Computed values

Zr6CO (R32), neutral Zr vacancy (next to 2 O), 32-atom cell by r2SCAN+D3(BJ) -> average DOS within approximately ±0.4 eV of the Fermi level 0.783 states/eV per atom